First-principles data

| Crystal | Method | Remark | Calculated Tauc gap [eV] | Refractive index at 633 nm |
|---|---|---|---|---|
| amorphous Ta53Ba47 oxide | r2SCAN with HSE06's shift | a learned potential made the glass | 5.32 | 1.892 |